Computed values

When the reaction [C2H3O2]* + HfCp2Me2 → Me* + [C2H3O2]Hf(C5H5)2Me (HfCp2Me2 = bis(cyclopentadienyl)dimethylhafnium) at a full inhibitor layer of acetic acid (bound by AcOH + OH* → C2H3O2* + H2O; 3.4 per nm²) on a-SiO$_{2}$ with an OH site density of 4.1 sites/nm² (A = 1.45 nm², P = 10 Pa) is calculated with transition-state theory on optB88-vdW//r2SCAN+rVV10 (remark: not checked against measurements; one patch of a glass that a learned potential made; the separated products may be too high; the slab has a lower form; with estimated vibrations), the E$_{A}$ (Arrhenius) for volatile product desorption at 250 °C is 0.96 eV and the log10[k$_{des}$(product) (s⁻¹)] at 250 °C is 9.7.